## Ba1 In2 P2 in P2₁/m
r2SCAN+rVV10 shifted to the HSE06 gap results
refractive index at long wavelengths: 3.30
electronic permittivity: 10.9
refractive index at 589 nm: 3.98
birefringence at long wavelengths: 0.090
birefringence at 589 nm: 0.067
onset of direct absorption at 1 per μm: 1.49 eV